DD-RSH-CAM predicts that a substitutional nickel impurity at the hafnium site in m-HfO$_2$ (remark: less sure for a partly filled d or f shell; a charge may not be stable; the carriers may be the host's own; this method missed its lab check) has a (+1/0) defect level above the top of the valence band of 1.78 eV and a (+1/0) defect level below the bottom of the conduction band of 5.01 eV.
HSE06 gives a vacancy of Si next to a vacancy of Si in 4H-SiC [P63mc] (on the quasi-cubic site of Si and the quasi-cubic site of Si, net spin 3 μB at charge -1 and 4 μB at charge -2) (remark: the same atoms are lower as another defect; the spin is unsure; the pair isn't bound at some charges) a (-1/-2) defect level above the top of the valence band of 1.77 eV and a (-1/-2) defect level below the bottom of the conduction band of 1.37 eV.